DFT results

When LaLu2Zn (space group P4mm, #99) is calculated with rev-vdW-DF2, the density of states within about 0.2 eV of the Fermi energy is 1.058 states/eV per atom and the avg. Fermi velocity v_F is 2.948 10⁵ m/s. We ran HSE12 on Sc4InAl (space group P-6m2) and found that its density of states within about 0.2 eV of the Fermi energy is 0.865 states/eV per atom. When TaTi2CN2 (space group Cm) is calculated with LDA, the density of states within about 0.2 eV of the Fermi energy is 0.866 states/eV per atom and the largest single-site spin moment (m_max) is 0.000 μB. When HfAgGa (space group P-6m2, #187) (lattice parameters set to HfPdGa values) is calculated with mBEEF, the density of states within about 0.2 eV of the Fermi energy is 0.514 states/eV per atom and the avg. Fermi velocity v_F is 4.852 10⁵ m/s. When AlCoCuNi (space group Pmmm) is calculated with MS-PBEl, the density of states within about 0.2 eV of the Fermi energy is 0.547 states/eV per atom, the avg. Fermi velocity v_F is 3.097 10⁵ m/s, the spin polarisation of the electronic states near the Fermi level is -56.06 % and the largest single-site spin moment (m_max) is 1.186 μB. When Sc4InSiC2 (space group P-6m2, #187) (lattice parameters set to Sc4InGeC2 values) is calculated with PBEsol, the density of states within about 0.2 eV of the Fermi energy is 0.502 states/eV per atom. When Au2CuSbSe4 (space group I-42m) (at 2 GPa) is calculated with TM, the density of states within about 0.2 eV of the Fermi energy is 0.430 states/eV per atom. We ran r2SCAN on Mo4Cr (space group I4/m) and found that its density of states within about 0.2 eV of the Fermi energy is 0.620 states/eV per atom. When V2ZnN (space group R-3m, #166) (lattice parameters set to Ti2ZnN values) is calculated with vdW-DF-C09, the density of states within about 0.2 eV of the Fermi energy is 0.657 states/eV per atom and the avg. Fermi velocity v_F is 2.904 10⁵ m/s. When MoV2N (space group P4/nmm) is calculated with r2SCAN, the density of states within about 0.2 eV of the Fermi energy is 0.611 states/eV per atom. When Zr4Nb3 (space group I4/mmm, #139) (lattice parameters set to Ta4Nb3 values) is calculated with PBEsol, the density of states within about 0.2 eV of the Fermi energy is 1.616 states/eV per atom. When SrTiPt2In (space group I-4m2, #119) is calculated with rVV10, the density of states within about 0.2 eV of the Fermi energy is 1.074 states/eV per atom. When L12 PtNi3 (under biaxial strain of +2% in the (110) plane) is calculated with AM05, the density of states within about 0.2 eV of the Fermi energy is 1.734 states/eV per atom, the avg. Fermi velocity v_F is 2.414 10⁵ m/s, the spin polarisation of the electronic states near the Fermi level is -65.52 % and the largest single-site spin moment (m_max) is 0.676 μB. When MgSc2C2 (space group P-3m1, #164) is calculated with PBEsol, the density of states within about 0.2 eV of the Fermi energy is 0.060 states/eV per atom. We ran rMS-RPBEl on ZrAgCuSn (space group F-43m, #216) (lattice parameters set to ZrRhCuSn values) and found that its density of states within about 0.2 eV of the Fermi energy is 0.421 states/eV per atom and its avg. Fermi velocity v_F is 4.890 10⁵ m/s. We ran r²SCAN+SOC on YPd2Sn (space group Fm-3m) (at 10 GPa) and found that its density of states within about 0.2 eV of the Fermi energy is 0.459 states/eV per atom and its avg. Fermi velocity v_F is 5.217 10⁵ m/s.